Simulation summary

When Ir$_{3}$Ni$_{2}$Si$_{10}$ (I4/mmm) is calculated with PET-OMat-S (machine-learned potential), the shear modulus (Hill average) is 37.89 GPa, the Young's modulus (Hill average) is 105.6 GPa, the elastic constant C11 is 219.0 GPa, the elastic constant C12 is 112.2 GPa, the elastic constant C13 is 152.9 GPa and the elastic constant C33 is 214.8 GPa.